Calculated properties

unsupported 10-cation-layer slab model of the rutile (P42/mnm) GeO2 (001) surface, double-sided adsorption, 8 H2O per side per (2×2) cell of 78 Å² | r2SCAN+rVV10 (remark: not checked against measurements) | mean d(M–OH) for surface OH bonded to 1 cation 1.87 Å | avg. OH Bader charge (at the surface, bound to 1 cation) -0.64 e | average bond length d_avg between surface OH and its 2 coordinating cations 1.88 Å | average Bader charge of surface OH bonded to 2 cations -0.65 e
vacant O site with 2 N occupying 2 adjacent O sites, near the amorphous HfO2/amorphous InGa3Zn2O8 interface, 0.2 Å deep in a-HfO2, measured from interface 1 | HISS (remark: one site in one model; includes a wider rearrangement of the stack; the defect moves or rebonds away from this site; a nearby site is lower; a lower state of another sort isn't counted; the same calculation in HSE06 missed its lab check) | (+5/+3) charge transition level above the VBM of amorphous InGa3Zn2O8 1.68 eV